Calculated properties

alpha-quartz SiO2 (P3221), interstitial H next to interstitial O, charge +1, atom: Si with 4 O at 1.58 to 1.76 Å, 2.5 Å from the defect by r2SCAN ΔSCF (remark: such values missed their lab check; the frozen core may make Si's shifts 10 to 20% too large) → core-level Si 2p binding-energy shift (relative to the perfect crystal) 1.66 eV, initial-state part of the Si 2p shift (relative to the perfect crystal) 1.72 eV, final-state (screening) part of the Si 2p shift (relative to the perfect crystal) -0.06 eV
interstitial O in amorphous In-Ga oxide (In:Ga = 1:5), at a site where it rests at charge 0 as a peroxide ion, with O bonded to Ga at 1.85 Å, Ga at 2.34 Å, and O bonded to Ga at 1.96 Å, In at 2.18 Å by HISS (remark: a learned potential made the glass; not checked against measurements, and a related check on crystals missed; a single hole may be bound too weakly; one site in one model; includes a lasting rearrangement of the glass) → effective correlation energy U -0.72 eV